## BeSnAsP in Cc, Si on P's site
the study of a defect (r2SCAN, against HSE06's band edges) results
mid-gap defect formation energy in the most favourable chemical-potential limit: 1.69 eV

## monoclinic Al2 Ge2 O7 in C2/c, Cu at an interstitial site
the study of a defect (r2SCAN, against HSE06's band edges) results
mid-gap defect formation energy in the most favourable chemical-potential limit: 1.04 eV
interstitial formation energy at mid-gap (elemental reference): 1.04 eV

## monoclinic germanium monophosphide in C2/m, F at an interstitial site
the study of a defect (r2SCAN+rVV10, against HSE06's band edges) results
mid-gap defect formation energy in the most favourable chemical-potential limit: 0.89 eV
interstitial formation energy at mid-gap (elemental reference): -2.50 eV

## orthorhombic Cd1 Mg2 S2 Se1 in Cmc21, O at an interstitial site
the study of a defect (r2SCAN+rVV10, against HSE06's band edges) results
mid-gap defect formation energy in the most favourable chemical-potential limit: 1.87 eV
interstitial formation energy at mid-gap (elemental reference): -0.90 eV

## tetragonal Ag2 Ge1 Mg1 O4 in I-4, H at an interstitial site
the study of a defect (r2SCAN, against HSE06's band edges) results
mid-gap defect formation energy in the most favourable chemical-potential limit: 0.76 eV

## In2SnTe in I-42d, Fe on In's site
the study of a defect (r2SCAN+rVV10, against HSE06's band edges) results
mid-gap defect formation energy in the most favourable chemical-potential limit: 1.72 eV

## cubic Se1 Te3 Zn4 in P-43m, Cu at an interstitial site
the study of a defect (r2SCAN+rVV10, against HSE06's band edges) results
mid-gap defect formation energy in the most favourable chemical-potential limit: 1.38 eV
interstitial formation energy at mid-gap (elemental reference): 1.38 eV

## Cd2Ta2O7 in Fd-3m, interstitial Al
the study of a defect (r2SCAN, against HSE06's band edges) results
mid-gap defect formation energy in the most favourable chemical-potential limit: -1.38 eV
interstitial formation energy at mid-gap (elemental reference): -5.48 eV

## cubic Ga1 In3 Sb4 in P-43m, Ga self-interstitial
the study of a defect (r2SCAN+rVV10, against HSE06's band edges) results
mid-gap defect formation energy in the most favourable chemical-potential limit: 1.21 eV
interstitial formation energy at mid-gap (elemental reference): 1.20 eV

## orthorhombic N3 Ta1 Zn2 in Cmc21, S at an interstitial site
the study of a defect (r2SCAN, against HSE06's band edges) results
mid-gap defect formation energy in the most favourable chemical-potential limit: 4.85 eV
interstitial formation energy at mid-gap (elemental reference): 2.88 eV

## tetragonal As4 Cd1 Mg1 Sn2 in I-4, Mn-on-Sn substitution
the study of a defect (r2SCAN+rVV10, against HSE06's band edges) results
mid-gap defect formation energy in the most favourable chemical-potential limit: 1.45 eV
defect formation energy at mid-gap on the lowest-energy site under the most favorable growth conditions: 1.43 eV

## tetragonal Ag1 Ga1 Mg2 Te4 in I-42m, Li at an interstitial site
the study of a defect (r2SCAN+rVV10, against HSE06's band edges) results
mid-gap defect formation energy in the most favourable chemical-potential limit: 0.74 eV
interstitial formation energy at mid-gap (elemental reference): -0.92 eV

## B1 lead monoselenide, Ni at an interstitial site
the study of a defect (r2SCAN+rVV10, against HSE06's band edges) results
mid-gap defect formation energy in the most favourable chemical-potential limit: 1.39 eV
interstitial formation energy at mid-gap (elemental reference): 1.39 eV

## triclinic Al1 Ga7 O12 in P-1, Mg at an interstitial site
the study of a defect (r2SCAN, against HSE06's band edges, with one trapped carrier's self-interaction removed) results
mid-gap defect formation energy in the most favourable chemical-potential limit: 1.70 eV
interstitial formation energy at mid-gap (elemental reference): -1.33 eV

## luzonite-type In3GaAs4 in P-43m, N at an interstitial site
the study of a defect (r2SCAN+rVV10, against HSE06's band edges, with one trapped carrier's self-interaction removed) results
mid-gap defect formation energy in the most favourable chemical-potential limit: 3.81 eV
interstitial formation energy at mid-gap (elemental reference): 2.78 eV

## triclinic In4 O12 Sn3 in P-1, Br at an interstitial site
the study of a defect (r2SCAN, against HSE06's band edges) results
mid-gap defect formation energy in the most favourable chemical-potential limit: 5.58 eV
interstitial formation energy at mid-gap (elemental reference): 4.50 eV

## tetragonal Be1 C1 N2 in I-4m2, Ca at an interstitial site
the study of a defect (r2SCAN, against HSE06's band edges, with one trapped carrier's self-interaction removed) results
mid-gap defect formation energy in the most favourable chemical-potential limit: 5.57 eV
interstitial formation energy at mid-gap (elemental reference): 1.65 eV

## orthorhombic O4 Sn1 Ti1 in Cmmm, Cr-on-Ti substitution
the study of a defect (r2SCAN, against HSE06's band edges) results
mid-gap defect formation energy in the most favourable chemical-potential limit: 0.47 eV

## monoclinic BeP2 (beryllium diphosphide) in C2/c, Si-on-P substitution
the study of a defect (r2SCAN, against HSE06's band edges) results
mid-gap defect formation energy in the most favourable chemical-potential limit: 1.76 eV

## monoclinic LuTaO4 (lutetium orthotantalate) in P2/c, Na-on-Lu substitution
the study of a defect (r2SCAN, against HSE06's band edges, with one trapped carrier's self-interaction removed) results
mid-gap defect formation energy in the most favourable chemical-potential limit: 0.62 eV

## Ag2CdGeS4 in Pna21, V on Ge's site
the study of a defect (r2SCAN, against HSE06's band edges) results
mid-gap defect formation energy in the most favourable chemical-potential limit: 0.50 eV

## trigonal Ba1 Ca2 O3 in P-3m1, Cu-on-Ca substitution
the study of a defect (r2SCAN, against HSE06's band edges) results
mid-gap defect formation energy in the most favourable chemical-potential limit: 1.90 eV
defect formation energy at mid-gap on the lowest-energy site under the most favorable growth conditions: 1.90 eV

## triclinic BiNbO4 (bismuth orthoniobate) in P-1, Ni at an interstitial site
the study of a defect (r2SCAN, against HSE06's band edges) results
mid-gap defect formation energy in the most favourable chemical-potential limit: 0.63 eV
interstitial formation energy at mid-gap (elemental reference): 0.60 eV

## monoclinic O6 Sn1 Ta2 in C2/c, O on the Sn site
the study of a defect (r2SCAN, against HSE06's band edges, with one trapped carrier's self-interaction removed) results
mid-gap defect formation energy in the most favourable chemical-potential limit: 3.33 eV
defect formation energy at mid-gap on the lowest-energy site under the most favorable growth conditions: 3.33 eV